Computed values

Formula & Symmetry & Method & Result \\
\hline
Zr4PSe5 & C2/m & r2SCAN meta-GGA & average Bader charge of Zr 1.86 e; average Bader charge of P -1.97 e; average Bader charge of Se -1.09 e \\
Ti$_4$CrAl$_3$ & P4/mmm, No. 123 & r2SCAN meta-GGA & interband part of Im ε(ω) at a photon energy of 3 eV 18; interband part of Im ε(ω) at a photon energy of 5 eV 6.9 \\